PtYLa₂ (space group Pnma, orthorhombic) was studied in r²SCAN, where its field gradient Vzz (Pt) equals 24.1 ×10²¹ V/m² and its field gradient's asymmetry (Pt) equals 0.85.
PtNb₂Ti₃ (space group Cmmm, orthorhombic) was studied in r²SCAN, where its field gradient Vzz (Pt) equals -12.4 ×10²¹ V/m² and its field gradient's asymmetry (Pt) equals 0.02.
Pt₂Nb₃Ti₄ (space group P3̄m1, trigonal) was studied in r²SCAN, where its field gradient Vzz (Pt) equals -1.84 ×10²¹ V/m² and its field gradient's asymmetry (Pt) equals 0.00.
Within r²SCAN, AuNb₄C₂S (space group P6̄m2, hexagonal) is found to have a field gradient Vzz (Au) of -32.8 ×10²¹ V/m², a field gradient's asymmetry (Au) of 0.00, a quadrupole coupling size (Au) of 433 MHz, a highest NQR line (Au) of 217 MHz and a field gradient Vzz (C) of 0.23 ×10²¹ V/m².